DFT results

## beryllium phosphorus nitride (Fd$\bar{3}$m, No. 227)
hybrid DFT (HSE06) results
calculated least direct gap: 5.20 eV

## VBe$_2$N$_3$ (Pna2$_1$, No. 33)
DFT (r2SCAN) results
density: 3.54 g/cm³
cohesive energy: 5.52 eV/atom

## Rb2PdPt2Te4 (Fmmm)
r2SCAN+rVV10 results
energy of formation: -0.7 eV per atom

## LiB$_6$C (Amm2, No. 38)
hybrid DFT (HSE06) results
calculated band gap: 2.1 eV